DFT results

hydroxylated wurtzite ZnO(0001) surface with 5.6 OH per nm² in bridge sites, surface Zn atom (bonded to 4 O; 1.3 Å below the adsorbate-free surface's top heavy atom; Zn-O 1.93 to 2.02 Å) beside reacted SiH4 (split into SiH3 (on O) and H (on Zn)), adsorbed at a surface density of 0.92 × 10¹⁴ per cm² / PBEsol ΔSCF on r²SCAN+rVV10 geometries (remark: its lab check passed, but had no case like this; the slab has an unscreened polarization field; the slab's own field lowers the top's lines by roughly 0.2 eV against the substrate's; its calibration, in a metal, may not carry over; other products may be lower) / Zn 2p3/2 binding energy (referenced to the vacuum level of the adsorbate-free surface, calibrated to one measured line) 1024.12 eV